1. Li5HCl4 in I4/mmm, +2% uniaxial strain along [110], other dimensions held: HSE06 theoretical electronic band gap 5.83 eV
2. ScAl2BP4 in Imm2: LDA theoretical electronic band gap 0.00 eV
3. Li2CaPH in Cmcm: GW (G₀W₀@HSE06) theoretical electronic band gap 2.56 eV
4. SrTa4O11 in P6322: LDA theoretical electronic band gap 3.50 eV